DFT results

## barium calcium silicide (BaCaSi) (Pnma, no. 62)
r2SCAN+rVV10 results
modulus of rigidity: 21 GPa
E: 52 GPa

## scandium vanadium germanide (ScVGe) (P4/nmm, no. 129)
r2SCAN results
modulus of rigidity: 51 GPa
E: 135 GPa

## manganese iridium boride (MnIrB) (Pnma, no. 62)
r2SCAN results
modulus of rigidity: 102 GPa
E: 265 GPa

## Hg2Ni2O7 (Fd-3m)
r2SCAN results
modulus of rigidity: 72 GPa
E: 192 GPa

## β-AgAlO$_2$
r2SCAN results
modulus of rigidity: 32 GPa
E: 88 GPa

## intermetallic NbCo$_2$Pt (I4/mmm, no. 139)
r2SCAN results
modulus of rigidity: 70 GPa
E: 188 GPa

## intermetallic Ti$_6$Mn$_9$BeGa$_2$ (C2, no. 5)
r2SCAN results
modulus of rigidity: 73 GPa
E: 169 GPa

## Ag4CdFe2SnO8 (P1)
r2SCAN results
modulus of rigidity: 13 GPa
E: 38 GPa